First-principles data

ωB97X-D3(BJ) gives the reactant complex (RC) of the silylation ReCl5(g) + SiHCl3(g) → Re(SiCl3)Cl4(g) + HCl(g) (on the triplet surface) an entropy minus the summed entropies of the isolated reactants, all at 1 bar and 298 K of -138.1 J/(mol K), a Σq_Hirshfeld (atoms of reactant 1) of 0.04 e and an integrated spin density on the atoms of reactant 1 of 2.00.
ωB97X-D3(BJ) gives the product complex of the gas-phase abstraction Ru(EtCp)2 + F → Ru(cyclo[C(CHCH3)CHCHCHCH])(EtCp) + HF (doublet) an entropy minus the summed entropies of the isolated reactants, all at 1 bar and 298 K of -94.0 J/(mol K), a Σq_Hirshfeld (atoms of reactant 1) of 0.24 e and an integrated spin density on the atoms of reactant 1 of 1.00.
ωB97X-D3(BJ) predicts that the reactant complex of the gas-phase silylation Sc(N(CH3)2)3 + Si2H6 → Sc(N(CH3)2)2(SiH3) + SiH3N(CH3)2 (spin singlet) has an entropy minus the summed entropies of the isolated reactants, all at 1 bar and 298 K of -160.7 J/(mol K), a r_Sc–H (extra reactant–reactant bond) of 2.15 Å, a Mayer bond order of the additional Sc–H bond between the two reactants of 0.18 and a Σq_Hirshfeld (atoms of reactant 1) of -0.12 e.
ωB97X-D3(BJ) predicts that the reactant complex of the gas-phase ligand exchange Sb(N(CH3)2)3 + SiH2Cl2 → Sb(N(CH3)2)2Cl + SiH2ClN(CH3)2 (spin singlet) has an entropy minus the summed entropies of the isolated reactants, all at 1 bar and 298 K of -194.5 J/(mol K) and a Σq_Hirshfeld (atoms of reactant 1) of 0.26 e.
ωB97X-D3(BJ) predicts that an intermediate of the gas-phase ligand exchange Pt(CH3)2(cod) + SiH2I2 → Pt(CH3)(cod)I + SiH2ICH3 (singlet, whose only reacting bonds are the old Pt-C and the new Pt-I; cod: 1,5-cyclooctadiene) has an entropy minus the summed entropies of the isolated reactants, all at 1 bar and 298 K of -192.1 J/(mol K), a r_Pt–Si (extra reactant–reactant bond) of 2.30 Å, a Mayer bond order of the additional Pt–Si bond between the two reactants of 0.85, a r_C–I (extra reactant–reactant bond) of 4.76 Å, a Mayer bond order of the additional C–I bond between the two reactants of 0.12 and a Σq_Hirshfeld (atoms of reactant 1) of 0.35 e.
ωB97X-D3(BJ) predicts that the entrance-channel complex of the gas-phase YCl3 + SiH2Cl2 → YHCl2 + SiHCl3 exchange reaction (spin singlet) has an entropy minus the summed entropies of the isolated reactants, all at 1 bar and 298 K of -159.2 J/(mol K), a r_Y–Cl (extra reactant–reactant bond) of 2.90 Å, a Mayer bond order of the additional Y–Cl bond between the two reactants of 0.24 and a Σq_Hirshfeld (atoms of reactant 1) of -0.38 e.
ωB97X-D3(BJ) gives the product complex of the gas-phase ligand exchange Ru(CH2CHCH2)2(cod) + Si2H6 → RuH(CH2CHCH2)(cod) + CH2CHCH2SiH2SiH3 (singlet; cod: 1,5-cyclooctadiene) an entropy minus the summed entropies of the isolated reactants, all at 1 bar and 298 K of -137.4 J/(mol K), a r_Ru–Si (extra reactant–reactant bond) of 2.40 Å, a Mayer bond order of the additional Ru–Si bond between the two reactants of 0.66, a r_Ru–H (extra reactant–reactant bond) of 1.62 Å, a Mayer bond order of the additional Ru–H bond between the two reactants of 0.54 and a Σq_Hirshfeld (atoms of reactant 1) of 0.10 e.
ωB97X-D3(BJ) gives the entrance-channel complex of the gas-phase MoO2Br2 + In(CH3)3 → MoO2(CH3)Br + In(CH3)2Br exchange reaction (spin singlet) an entropy minus the summed entropies of the isolated reactants, all at 1 bar and 298 K of -157.1 J/(mol K) and a Σq_Hirshfeld (atoms of reactant 1) of 0.13 e.